Calculations on MnPtNi₂ (No. 119) with OFR2 (remark: not the ground state) yield a magnetic moment per atom of 1.27 μ_B/atom.
Calculations on Ga₄Se₄TeS (No. 44) (1 + 1 superlattice) with DFT-PBEsol yield a me* of 0.41 m0.
With DFT-PBEsol, we obtain for CsAuSe₂ (No. 127) an average volume per atom of 31.6 Å³/atom.
Calculations on Ti₂FeRh (No. 225) with DFT (LDA) yield a magnetic moment per atom of 0.00 μ_B/atom.
With SevenNet-0 (machine-learned potential), we obtain for Fe6RuIr (P-3m1) (2 + 2 superlattice) a Hill-averaged shear modulus GH of 39.20 GPa, a Young's modulus (Voigt–Reuss–Hill average) of 108.0 GPa, a Poisson's ratio (Hill) of 0.377, a polycrystalline longitudinal elastic wave velocity vl of 4.272 km s⁻¹, a polycrystalline transverse sound velocity of 1.898 km s⁻¹ and a θD^el of 278.6 K.
Calculations on HfScGa₄ (No. 47) (1 + 1 superlattice) with DFT-PBEsol yield an average volume per atom of 16.8 Å³/atom.
With DFT-r2SCAN, we obtain for PtNiGe (No. 129) an average volume per atom of 13.6 Å³/atom.
Calculations on ordered Zr₁.₅Ti₁.₅Sn (No. 187) (1 + 1 superlattice) with DFT-PBEsol yield a DOS near EF (about ±0.4 eV) of 1.132 states/eV per atom.
With MN12-L, we obtain for HgCu₂SbS₄ (No. 121) a theoretical band gap Eg of 0.00 eV.
Calculations on CuAsSe (No. 62) with MACE-MPA-0 (machine-learned potential) yield an E_form of -0.13 eV per atom.
Calculations on InHSe (No. 2) with HSE06+D3 yield an average volume per atom of 25.2 Å³/atom.
With DFT-PBEsol, we obtain for Cr2TiTe2Se2 (Cm) (1 + 1 superlattice) an average volume per atom of 21.0 Å³/atom.
With LAK, we obtain for Cr₂Co₂SiGe (No. 164) (2 + 2 superlattice) a DOS near EF (about ±0.4 eV) of 0.535 states/eV per atom, a DOS spin polarization near EF of 9.51 % and a highest spin moment of any atom of 2.756 μB.
With OFR2, we obtain for CsTmO₂ (No. 166) a theoretical band gap Eg of 0.00 eV.
Calculations on Ti₃MoCu₂ (No. 123) with DFT-r2SCAN yield an E_form of -0.09 eV per atom.
With DFT-r2SCAN, we obtain for Lu3PbC (Pm-3m) an E_form of -0.71 eV per atom.